Computed values

HfO2 [Pca21], Si on Hf's site next to Zr on Hf's site, charge +1, spin 1/2, about C1 symmetry, nucleus: Hf with 7 O at 2.01 to 2.48 Å, 2.48 Å from the atom with the most spin by PBEsol on HSE06 geometries (remark: the electron may be partly the host's own) → net spin on the atom (in its Voronoi cell) -0.003 electrons